an O vacancy with added H and F near the a-Al2O3/a-InGaZn4O7 interface (0.2 Å from interface 1 on the amorphous Al2O3 side) was studied in r2SCAN (remark: one site in one model; shallow levels aren't counted), where its stable charge state q for any EF in the a-InGaZn4O7 gap equals 2 e.
Within HISS, O vacancy in the vicinity of the a-InGaZn4O7/a-HfO2 interface (at a depth of 0.6 Å in amorphous InGaZn4O7 from interface 1, with 1 Ga, 1 Hf and 1 Zn nearest neighbors) (remark: one site in one model; shallow levels aren't counted; a nearby site is lower; a lower state of another sort isn't counted; includes a wider rearrangement of the stack; a lower structure may be missing) is found to have a stable charge state q for any EF in the a-InGaZn4O7 gap of 2 e.